DFT (PBEsol) gives a (110) film of BaCaZn (about 11 Å thick, with La for the outermost Ba) a work function of 3.09 eV. r2SCAN meta-GGA predicts that a (111) film of EuPd3 (about 7 Å thick) has a work function of 3.72 eV.